First-principles data

rutile GeO2 (space group P42/mnm), interstitial Cr, in the lowest form on its migration path
functional: HSE06
remark: a rival form or path lies close; the supercell may bias an open shell's anisotropy; not checked against measurements
lowest principal elastic dipole moment at charge +3 and EF = Ev (positive sign: defect expands the lattice): 11.7 eV
P2 (principal elastic dipole components ordered P1 ≤ P2 ≤ P3, positive = expansive), q = +3, EF = E_VBM: 24.0 eV
P_max(q = +3, EF = E_VBM), largest eigenvalue of the elastic dipole tensor (positive = expansion): 42.0 eV

sapphire (Al2O3), complex of a Si atom occupying an Al lattice site and a La atom occupying an Al lattice site, most stable geometry for each charge state
functional: r²SCAN
remark: the pair may not be bound; the supercell may bias an open shell's anisotropy; not checked against measurements
lowest principal elastic dipole moment at charge +2 and EF = Ev (positive sign: defect expands the lattice): 22.1 eV
P2 (principal elastic dipole components ordered P1 ≤ P2 ≤ P3, positive = expansive), q = +2, EF = E_VBM: 24.2 eV
P_max(q = +2, EF = E_VBM), largest eigenvalue of the elastic dipole tensor (positive = expansion): 28.5 eV

Si2N2O (space group Cmc21), complex of a P atom occupying a Si lattice site and a C atom occupying a N lattice site, most stable geometry for each charge state
functional: HSE06
remark: the pair may not be bound; not checked against measurements
lowest principal elastic dipole moment at charge -2 and EF = Ev (positive sign: defect expands the lattice): 5.3 eV
P2 (principal elastic dipole components ordered P1 ≤ P2 ≤ P3, positive = expansive), q = -2, EF = E_VBM: 11.7 eV
P_max(q = -2, EF = E_VBM), largest eigenvalue of the elastic dipole tensor (positive = expansion): 20.4 eV

rhombohedral perovskite LaAlO3, Fe atom occupying an Al lattice site, most stable geometry for each charge state
functional: r²SCAN
remark: rough, as the host's stress is far from linear; the supercell may bias an open shell's anisotropy; not checked against measurements
lowest principal elastic dipole moment at charge -1 and EF = Ev (positive sign: defect expands the lattice): 8.9 eV
P2 (principal elastic dipole components ordered P1 ≤ P2 ≤ P3, positive = expansive), q = -1, EF = E_VBM: 13.8 eV
P_max(q = -1, EF = E_VBM), largest eigenvalue of the elastic dipole tensor (positive = expansion): 15.8 eV